Simulation summary

Formula  Space group  Theory  Result
B2 Cr1 W1  Amm2  r²SCAN  reflectance (450 nm) 50 %; reflectance (550 nm) 55 %; reflectance (633 nm) 55 %; reflectance (650 nm) 55 %
Hg2 Na1  P6/mmm  r²SCAN  interband ε2 (0.5 eV) 0.23; interband ε2 (0.75 eV) 0.18; interband ε2 (1 eV) 0.36; interband ε2 (1.25 eV) 0.87; interband ε2 (1.5 eV) 7.1; interband ε2 (2 eV) 14
Ag1 Ca3 Pd2  P4/mmm  r²SCAN  states at the Fermi level 0.30 per eV per atom
Al1 C2 S1 V4  P-6m2  r²SCAN  bulk modulus 191 GPa
In6 Ni1  P4/mmm  r²SCAN  reflectance (450 nm) 79 %; reflectance (550 nm) 78 %; reflectance (633 nm) 78 %; reflectance (650 nm) 78 %
Ba1 Mg6 Si2  P4/mmm  r²SCAN  volume 23.4 Å³/atom
B2 Ti2 V1  Immm  r²SCAN  net magnetic moment 0.00 μB/atom
Mg2HfPd3  Cmmm  r²SCAN  interband ε2 (0.5 eV) 72; interband ε2 (0.75 eV) 33; interband ε2 (1 eV) 25; interband ε2 (1.25 eV) 23; interband ε2 (1.5 eV) 15; interband ε2 (2 eV) 8.5
Hg2 I1 Li1 O6  R-3  r²SCAN  field gradient's asymmetry (O) 0.51; quadrupole coupling size (O) 8.21 MHz; highest NQR line (O) 2.35 MHz
La1 Mg1 Pd4 Sn2  R-3m  r²SCAN  interband ε2 (0.5 eV) 62; interband ε2 (0.75 eV) 33; interband ε2 (1 eV) 28; interband ε2 (1.25 eV) 19; interband ε2 (1.5 eV) 10; interband ε2 (2 eV) 6.9
Cd1 Ho4 Rh1  F-43m  r²SCAN  nearest neighbours (Ho–Rh) 2.78 Å; nearest neighbours (Cd–Cd) 3.07 Å; nearest neighbours (Ho–Cd) 3.23 Å
Fr1 H3 Zn1  P21/c  r²SCAN  distance to the next valence band 0.13 eV
Rh4 Y11 Zn9  Cmmm  r²SCAN  mean Bader basin volume (Y) 16.7 Å³; mean Bader basin volume (Rh) 25.6 Å³; mean Bader basin volume (Zn) 25.4 Å³
Ni1 Pt3  Cmmm  r²SCAN  colour CIELAB (L*) 89; colour CIELAB (a*) 0.00; colour CIELAB (b*) 4; colour CIELAB (C*) 4
CaY3Rh8  R3m  r²SCAN  colour CIELAB (L*) 83; colour CIELAB (a*) 6; colour CIELAB (b*) 3; colour CIELAB (C*) 7
Ca1 Ga1 In1 Pt1  Cmc21  r²SCAN  interband ε2 (0.5 eV) 42; interband ε2 (0.75 eV) 25; interband ε2 (1 eV) 27; interband ε2 (1.25 eV) 23; interband ε2 (1.5 eV) 21; interband ε2 (2 eV) 15